DFT results

In2AlGaS4 (C2) was studied in PBEsol, where its static εr equals 22.4.
SrMgZnSi2 (I-4m2) (on the lattice of SrAgZnSi2) was studied in r2SCAN, where its ρ(300 K) equals 37.1 uOhm cm.
Zr2VAuN (P4/mmm) was studied in HSE06 (remark: doubtful: it includes the strain energy of another functional's geometry), where its formation energy from the elements equals -0.97 eV/atom.
KAgBr2 (P4/nmm) was studied in MACE-MPA-0+D3(BJ) (machine-learned potential), where its c11 equals -22.75 GPa, its c12 equals 60.70 GPa, its c13 equals 10.70 GPa, its c33 equals 38.04 GPa and its c44 equals -1.82 GPa.
Ga5AlP4Bi2 (Pmm2) (on the lattice of Ga5AlP4Sb2) was studied in N12, where its density of states within about 0.4 eV of the Fermi energy equals 0.060 states/eV per atom.
Within PBEsol, HgZnSeS (Cc) (+1.2% [010] uniaxial strain) (remark: without LO-TO splitting) is found to have a maximum zone-center phonon frequency (no LO-TO splitting) of 306 cm-1.
Ta2NbSi6 (C222) was studied in r2SCAN, where its electron-phonon coupling strength λ equals 0.386 and its mean free path le of conduction electrons at 300 K equals 8.011 nm.
Zn4As2IBr (I-4) ((100) plane strained biaxially by +0.8%) was studied in PBEsol (remark: doubtful), where its average high-frequency dielectric constant equals 7.885 and its n∞ (orientational average) equals 2.808.